DFT results

[PET-OMAD-S+D3(BJ) (machine-learned potential)] Hf2Zr2SnS10 (P-3m1): lowest optical phonon frequency at Γ (imaginary shown as negative) = 19.33 cm-1
[r²SCAN] beta-Sn3N4 (P6_3/m): lowest optical phonon frequency at Γ (imaginary shown as negative) = 61.93 cm-1
[GGA-PBEsol] BaAu2O4 (I4_1/a): electron band mass = 2.43 m_e
[GGA-PBEsol] β-NaFeO2-type MgSiN2: first-shell Mg bond distance (max.) = 2.123 Å
[r²SCAN] In2Ga5As7 (P1), (100)-plane biaxial strain: -1.2%: energy relative to the unstrained structure = 3.153 meV/atom, half-trace of the in-plane stress tensor (compression negative) = -1.698 GPa
[GGA-PBEsol] SrCuOS (Cmcm): bulk modulus = 63 GPa
[GGA-PBEsol] HfZr3O8 (Pmm2): cell parameter a = 3.579 Å, b-axis lattice constant = 7.155 Å, c lattice constant = 5.165 Å, density = 7.285 g/cm3, average nearest-neighbour interatomic distance = 2.070 Å, distance from zirconium to the closest atom in its first coordination shell = 2.071 Å
[GGA-PBEsol] Mg4Ni3 (C2/m), (001)-plane biaxial strain: -3%: volume = 16 Å³/atom
[GGA-PBEsol] sillimanite (Al2SiO5) (Pnma), (100)-plane biaxial strain: +3%: electron band mass = 0.40 m_e
[r²SCAN] LiV6O15F (Amm2): max. atomic spin moment ms = 0.000 μB
[GGA-PBE] alpha-NiS (P63/mmc), +3.6% shear strain between [11-20] and [1-100]: lowest optical phonon frequency at Γ (imaginary shown as negative) = 69.90 cm-1
[AM05] perovskite RbMnF3, (001)-plane biaxial strain: +2%: total magnetic moment per atom = 0.0 μ_B/atom
[HSE] Cd3Hg2ZnTe6 (P3m1): computed band gap = 0.8 eV
[GGA-PBEsol] FeZn13 (C2/m), (001)-plane biaxial strain: +1%: mean density of states in a window of roughly ±0.4 eV centred on EF = 0.299 states/eV per atom, half-trace of the in-plane stress tensor (compression negative) = 1.616 GPa
[PBE+D3(BJ)] BeSiN2 (P-6m2) (remark: doubtful): heat of formation = -0.2 eV per atom
[GGA-PBEsol] Co3NiSi4 (R3), -3% biaxial strain in the (0001) plane: strain component in the direction normal to (0001) = 2.587 %